Compound & Space group & System & Method & Remark & Result \\
\hline
PtCo(0 0 1) slab & P4/nmm & slab thickness = 21.7 Å & PBEsol & - & net spin moment 1.06 μB/atom \\
Al$_{6}$C$_{3}$N$_{2}$ & R$\bar{3}$m & - & B3LYP & doubtful & calculated width of the largest electronic gap close to E$_{F}$ 1.042 eV \\